MACE-MPA-0 (machine-learned potential) gives LuOH (R-3m, rhombohedral) an enthalpy of formation of -2.4 eV/atom.
LDA gives NbV₄Pd₅ (P4/mmm, tetragonal) (remark: doubtful: it includes the strain energy of another functional's geometry) an enthalpy of formation of -0.2 eV/atom.
PET-OMat-S (machine-learned potential) gives TiTaMoIr (F-43m, cubic) an enthalpy of formation of -0.6 eV/atom.
r2SCAN predicts that HgZnSSe (R3m, rhombohedral) (remark: doubtful: it includes the strain energy of another functional's geometry) has an enthalpy of formation of -0.5 eV/atom.